| Crystal | Case | Functional | Titanium–ring nitrogen bond length [angstrom] | r(Ti–O_carboxyl) [angstrom] | Ti–oxo bond length [angstrom] | Shortest Ti–OH bond length [angstrom] | Maximum Ti–OH bond distance [angstrom] |
|---|---|---|---|---|---|---|---|
| aqueous species TiO(C$_{6}$H$_{4}$NO$_{2}$)(OH)$_{3}$²⁻ | distorted octahedral, singlet, ligand bound by 1 carboxyl O and 1 ring N; ligand, in any protonation state: picolinate | B3LYP-D4/C-PCM with no outer waters | 2.364 | 2.477 | 1.686 | 1.960 | 1.975 |